Simulation summary

PBEsol gives IrRbSe2 (R-3m, #166) a CBM effective mass of 0.28 m_e.
LDA gives CaHg3F8 (Pm-3m) a CBM effective mass of 0.38 m_e.
r²SCAN+D3(BJ) gives GeHg3O4 (P1, #1) a CBM effective mass of 0.58 m_e.
PBEsol predicts that AgAsSr2 (R-3m, #166) has a CBM effective mass of 0.22 m_e.
r²SCAN gives BiLaO2Se (P21/m, #11) a CBM effective mass of 0.83 m_e.
MS0 predicts that AgO4PZn (I-4, #82) has a CBM effective mass of 0.43 m_e.
HSE06+D3(BJ) predicts that BrCl3I8 (P1, #1) (remark: doubtful) has a CBM effective mass of 1.32 m_e.
r²SCAN gives Mg2ZnCd3Se6 (P1) a CBM effective mass of 0.16 m_e.
TASK predicts that CuNa2PS4 (I-42m, #121) has a CBM effective mass of 0.66 m_e.
r²SCAN predicts that Be2MgCdSe4 (I-4) has a CBM effective mass of 0.22 m_e.
LDA gives ScInAlN3 (P-3m1) a CBM effective mass of 0.39 m_e.
r²SCAN gives B7P2As3Sb2 (R3m) a CBM effective mass of 0.32 m_e.